First-principles data

formula	symmetry	case	functional	remark	result
LaCr2Si2C	P4/mmm	uniaxial strain ∥ [001]: +0.5%	r2SCAN meta-GGA	without LO-TO splitting	ω_max(Γ) 504 cm^-1
ScNi4Ga	Cmmm	-	optB88-vdW	-	volume per atom 13 Å3/atom
Ti2BTe	R-3m	in the unit cell of Hf2BTe	DFT (PBEsol)	-	lowest zone-center optical phonon frequency (negative if imaginary) 94.19 cm^-1
Al2PSb	P3m1	-	r2SCAN meta-GGA	-	volume per atom 25 Å3/atom
Ti2InB6	R-3m	-	DFT (PBEsol)	without LO-TO splitting	ω_max(Γ) 905 cm^-1
Ge2TeSe6	C2/m	-	HSE06 hybrid DFT	-	calculated band-gap energy 0.0 eV
SrMg2Se3	Immm	-	r2SCAN meta-GGA	-	lowest zone-center optical phonon frequency (negative if imaginary) -59.52 cm^-1; mean electronic dielectric constant ε_∞ 5.532; static refractive index n(0) averaged over directions 2.352
Ti4CoAg	P4/mmm	-	SevenNet-l3i5 (machine-learned potential)	-	incompressibility 141 GPa